First-principles data

Q: What does r²SCAN+rVV10 give for amorphous HfO2 with 6.7 OH per nm², after replacing 3.3 OH per nm² by Br (1.20 nm² cell) (remark: a rebuilt layer, which a real surface needn't reach; from a provisional projection; one patch of a glass that a learned potential made)?
A: The average Br–Hf ICOHP of added Br bonded to 1 Hf is -3.57 eV and the ICOBI bond index of the Br–Hf bonds, averaged over added Br with Hf coordination number 1 is 0.64.